Q: What does HSE06 give for InGa2Al3N6 (space group Amm2, No. 38)?
A: The theoretical band gap is 2.80 eV.